{"formula": "InGaZnO4 (amorphous, surface OH: 6.9 nm⁻²)", "case": "band of the bend of OH bonded to Ga and In (mixed with the W-F stretch of F bonded to W; the 4th highest in wavenumber of 4 such; one mode per cell) at the reacting site after the step O-H* + O-WF5* → (O)2WF4* + HF (earlier: WF6 binds at O-H and loses F as HF), A_cell = 1.2 nm²", "xc": "PBEsol", "remark": "not checked against measurements; one small patch, and a learned potential made the glass; the product may have lower forms", "out-of-plane IR intensity per cell [km/mol]": 5.1}
{"formula": "Si(100)-(2×1):H with one H bonded to each Si of every dimer", "case": "band of the bend of CH bonded to two C and Ru (mixed with the C-C stretch of CH bonded to two C and Ru; wag of CH2 bonded to two C; the highest in wavenumber of 5 such; one mode per cell) at the reacting site after the step Si-H* + Ru(EtCp)(dmpd) → Si-Ru(EtCp)* + Hdmpd (dmpd = 2,4-dimethylpentadienyl), A_cell = 1.2 nm²", "xc": "PBEsol", "remark": "not checked against measurements; the product may have lower forms; rough, from few k-points", "IR intensity per cell summed over both in-plane directions [km/mol]": 9.5}
{"formula": "α-cristobalite SiO2(101) with 4.9 single silanols per nm²", "case": "band of the antisymmetric C-H stretch of CH3 bonded to Si (6 modes per cell) at the reacting site before the step O-SiMe3* + HfCl4 → O-HfCl3* + SiMe3Cl (earlier: SiMe3(NMe2) binds at O-H and loses NMe2 as HNMe2), 1.6 nm² cell", "xc": "PBEsol", "remark": "not checked against measurements", "out-of-plane IR intensity per cell [km/mol]": 7.8}
{"formula": "bare (0001) facet of β-phase Si3N4", "case": "band of the antisymmetric C-H stretch of CH3 bonded to Si (the higher in wavenumber of 2 such; 2 modes per cell) at the reacting site after the step SiMe3(NMe2) → SiMe3* + NMe2*, A_cell = 1.5 nm²", "xc": "rev-vdW-DF2", "remark": "not checked against measurements; the product may have lower forms", "out-of-plane IR intensity per cell [km/mol]": 2.8}
{"formula": "hydroxylated α-Al2O3(0001), with 15.3 bridging OH per nm²", "case": "band of the O-H stretch of OH bonded to two Al (the higher in wavenumber of 2 such; 3 modes per cell) at the reacting site before the step O-H* + Si(nPr)Cl3 → O-Si(nPr)Cl2* + HCl, 1.4 nm² cell", "xc": "r2SCAN+rVV10", "remark": "not checked against measurements", "out-of-plane IR intensity per cell [km/mol]": 36}
{"formula": "hydroxylated m-HfO2(-111) (2.3 terminal OH and 2.3 μ-OH per nm²)", "case": "band of the O-H stretch of OH bonded to Hf (one mode per cell) at the reacting site before the step O-H* + GaEt3 → O-GaEt2* + C2H6, A_cell = 1.3 nm²", "xc": "PBEsol", "remark": "not checked against measurements; rough, from few k-points", "IR intensity per cell summed over both in-plane directions [km/mol]": 9.7}
{"formula": "adsorbate-free Mo(110)", "case": "band of the antisymmetric stretch of H bonded to Mo and Si (mixed with the symmetric stretch of H bonded to Mo and Si; 2 modes per cell) at the reacting site before the step Cl* + SiH3* → SiH3Cl (earlier: SiH3Cl dissociates at its bond to Cl), A_cell = 1.1 nm²", "xc": "rev-vdW-DF2", "remark": "not checked against measurements", "out-of-plane IR intensity per cell [km/mol]": 1.9}
{"formula": "bare Ir(111)", "case": "band of the C-H stretch of CH3 bonded to N (the lower in wavenumber of 2 such; 3 modes per cell) at the reacting site after the step Hf(NMe2)4 → Hf(NMe2)3* + NMe2*, 1.0 nm² cell", "xc": "PBEsol", "remark": "not checked against measurements; the product may have lower forms", "out-of-plane IR intensity per cell [km/mol]": 1.0}
{"formula": "adsorbate-free Ru(0001)", "case": "band of the up-and-down vibration of H bonded to three Ru (one mode per cell) at the reacting site before the step NMe2* + H* → HNMe2 (earlier: HNMe2 dissociates at a bond to H), A_cell = 1.0 nm²", "xc": "r2SCAN+rVV10", "remark": "not checked against measurements", "out-of-plane IR intensity per cell [km/mol]": 0.1}
{"formula": "Ge(100)-(2×1), with one H on each dimer atom", "case": "band of the symmetric N-C stretch of CH3 bonded to N (3 modes per cell) at the reacting site after the step Ge-H* + Hf(NMe2)4 → Ge-Hf(NMe2)3* + HNMe2, 1.3 nm² cell", "xc": "r2SCAN+rVV10", "remark": "not checked against measurements; the product may have lower forms", "out-of-plane IR intensity per cell [km/mol]": 17}
{"formula": "hydroxylated hexagonal La2O3(0001) surface with 10.0 OH/nm²", "case": "band of the bend of OH bonded to three La (the highest in wavenumber of 3 such; one mode per cell) at the reacting site after the step O-HfCl3* + H2O → O-HfCl2(OH)* + HCl (earlier: HfCl4 binds at O-H and loses Cl as HCl), A_cell = 1.2 nm²", "xc": "rev-vdW-DF2", "remark": "not checked against measurements; one of several forms of this termination; the product may have lower forms", "out-of-plane IR intensity per cell [km/mol]": 0.3}
{"formula": "zinc-blende ZnS(110) with 1 ML of H2S (one per surface Zn), one-third dissociated into SH and H", "case": "band of the less bonded S-H stretch of hydrogen-bonded SH2 bonded to Zn (the higher in wavenumber of 2 such; one mode per cell) at the reacting site after the step S-H* + SiMe3(NMe2) → S-SiMe3* + HNMe2, A_cell = 1.2 nm²", "xc": "PBEsol", "remark": "not checked against measurements; the product may have lower forms; rough, from few k-points", "IR intensity per cell summed over both in-plane directions [km/mol]": 850}